Within PBEsol, CsAu2PO4 (I-42m) is found to have a volume of 15.5 Å³/atom.